DFT results

| Compound | Symmetry | System | Functional | Result |
|---|---|---|---|---|
| orthorhombic silicon carbodiimide nitride (Si2CN4) | Aea2, no. 41 | substitutional Cd on the C site | DD-RSH-CAM | distance from the Cd atom to its nearest neighbour, N (charge +1) 2.31 Å; displacement of the Cd atom from the lattice site (charge +1) 1.17 Å; distance from the Cd atom to its nearest neighbour, Si (charge 0) 2.72 Å; displacement of the Cd atom from the lattice site (charge 0) 0.39 Å; distance from the Cd atom to its nearest neighbour, N (charge -2) 2.00 Å; displacement of the Cd atom from the lattice site (charge -2) 0.89 Å |
| w-indium nitride | - | substitutional Cd on the In site | DFT-HSE06 | distance from the Cd atom to its nearest neighbour, N (charge 0) 2.22 Å; displacement of the Cd atom from the lattice site (charge 0) 0.05 Å |
| monoclinic Al7BN8 | Cm, no. 8 | substitutional Cd on the B site, ordered phase of the alloy | DFT-HSE06 | distance from the Cd atom to its nearest neighbour, N (charge -3) 2.19 Å; displacement of the Cd atom from the lattice site (charge -3) 0.06 Å |